Calculated properties

Q: What does r2SCAN give for YbMnS2 [R-3m]?
A: The largest atomic moment is 4.36 μB, the magnetisation is 0.75 T, the size of the spin polarisation at Fermi level is 99 % and the lead of parallel spins over the best other order is 9 meV per magnetic atom.

Task: estimate the PBE result for Fe₂Si [#164].
Answer: largest atomic moment 2.60 μB, magnetisation 0.00 T, size of the spin polarisation at Fermi level 0.0 % and lead of parallel spins over the best other order -10 meV per magnetic atom

Task: estimate the r2SCAN result for Cu₅O₂(SeO₃)₂Cl₂ [#2].
Answer: largest atomic moment 0.65 μB, magnetisation 0.00 T and lead of parallel spins over the best other order -22 meV per magnetic atom

Task: estimate the r2SCAN result for Li₃MnSb₂ [#72].
Answer: largest atomic moment 4.02 μB, magnetisation 0.37 T, size of the spin polarisation at Fermi level 100 % and lead of parallel spins over the best other order 33 meV per magnetic atom

Task: estimate the r2SCAN result for Li₂AgF₄ [#14].
Answer: largest atomic moment 0.47 μB, magnetisation 0.00 T and lead of parallel spins over the best other order -79 meV per magnetic atom

As measured, CsFeF3 (6H hexagonal perovskite, P63/mmc) has a saturation moment per atom of 0.262 μB (4.2 K).
Q: What does r2SCAN+U give for CsFeF3 [C2/c] (remark: the magnetic order is undecided)?
A: The largest atomic moment is 3.44 μB, the magnetisation is 0.51 T and the lead of parallel spins over the best other order is 0.0 meV per magnetic atom.

Q: What does PBE give for CoNi₇ [#123]?
A: The largest atomic moment is 1.81 μB, the magnetisation is 0.83 T, the size of the spin polarisation at Fermi level is 77 % and the lead of parallel spins over the best other order is 66 meV per magnetic atom.

Task: estimate the r2SCAN+rVV10 result for La₂Os₂I [#194].
Answer: largest atomic moment 0.17 μB, magnetisation 0.07 T and size of the spin polarisation at Fermi level 1 %

Task: estimate the r2SCAN result for ScMgMn₆Ge₅ [#160].
Answer: largest atomic moment 3.24 μB, magnetisation 0.00 T, size of the spin polarisation at Fermi level 0.0 % and lead of parallel spins over the best other order -44 meV per magnetic atom

Task: estimate the r2SCAN+U result for CdMnOF2 [P-1].
Answer: largest atomic moment 4.11 μB, magnetisation 0.00 T and lead of parallel spins over the best other order -9 meV per magnetic atom

Task: estimate the r2SCAN+U result for RaCoO3 [P63/mmc] (remark: the magnetic order is undecided).
Answer: largest atomic moment 0.98 μB, magnetisation 0.00 T and lead of parallel spins over the best other order 0.0 meV per magnetic atom

Task: estimate the r2SCAN+rVV10 result for CoCl [#225].
Answer: largest atomic moment 1.81 μB, magnetisation 0.00 T and lead of parallel spins over the best other order -64 meV per magnetic atom